Calculated properties

| crystal | symmetry | system | method | lattice constant a [Å] | lattice parameter c [Å] | average of the 4 shortest interatomic distances from the doping site [Å] | change in cell volume per atom [%] |
|---|---|---|---|---|---|---|---|
| AlGaInN₃ | P3m1 | Ge(Al), 1 out of 4 | DFT (PBE) | 3.314 | 8.188 | 1.992 | 1.799 |